First-principles data

When FrCr3S5 (C2/m, no. 12) is calculated with HSE06, the calculated least direct gap is 2.10 eV and the calculated band gap with spin-orbit coupling is 1.99 eV.

When VNiRh2 (R-3m, no. 166) is calculated with r2SCAN, the field gradient Vzz (Ni) is 1.18 ×10²¹ V/m², the field gradient's asymmetry (Ni) is 0.14, the quadrupole coupling size (Ni) is 4.63 MHz, the highest NQR line (Ni) is 2.32 MHz, the field gradient Vzz (Rh) is 2.09 ×10²¹ V/m² and the field gradient's asymmetry (Rh) is 0.27.

When PrV2Al20 (Fd-3m) is calculated with r2SCAN, the shear modulus is 63.5 GPa, the Young's modulus is 157 GPa, the Poisson ratio is 0.24, the density is 3.43 g/cm³, the hydrostatic bulk modulus is 99.1 GPa and the universal anisotropy index is 0.03.

When Sr3RuN3 (P63/m) is calculated with r2SCAN, the log moment slope with log volume is 0.37 and the hydrostatic bulk modulus is 64.3 GPa.

When KGdMnS3 (Cmcm, no. 63) is calculated with r²SCAN+rVV10, the nearest neighbours (Mn–S) is 2.34 Å, the nearest neighbours (Gd–S) is 2.77 Å and the nearest neighbours (K–S) is 3.22 Å.

When Sc4Cu3Ag (P4/mmm, no. 123) is calculated with r2SCAN, the elastic constant (C11) is 136 GPa, the elastic constant (C12) is 71.7 GPa, the elastic constant (C13) is 72.9 GPa, the elastic constant (C33) is 136 GPa, the elastic constant (C44) is 51.4 GPa and the elastic constant (C66) is 47.3 GPa.

When SrYSb (I4/mmm) is calculated with r²SCAN+rVV10, the formation energy is -1.02 eV/atom.

When Sc2Pt2Ge3 (Cmcm) is calculated with r2SCAN, the electrons per atom (filled shells, Ge 4p) is 3.1 and the band centre from the Fermi level (filled shells, Ge 4p) is -4.24 eV.